Simulation summary

[r²SCAN] orthorhombic Y₂AgSn₃ (Fmmm): ρλ along the worst axis = 31.0 ×10⁻¹⁶ Ω m²
[r²SCAN+rVV10] rhombohedral KYbSe₂ (R-3m): ρλ along the worst axis = 740 ×10⁻¹⁶ Ω m²
[r²SCAN] Mg3Ge2 (P43212): ρλ along the worst axis = 34.2 ×10⁻¹⁶ Ω m²
[r²SCAN] Ag2Zn3Ga8 (Cmmm): ρλ along the worst axis = 13.3 ×10⁻¹⁶ Ω m²